{"compound": "SrAuPb2Ge", "space_group": "I4mm", "method": "PET-OMAD-S (machine-learned potential)", "bulk modulus [GPa]": 50}
{"compound": "Bi2Se2Te", "space_group": "R3m", "method": "r²SCAN+D3(BJ)", "bulk modulus [GPa]": 33}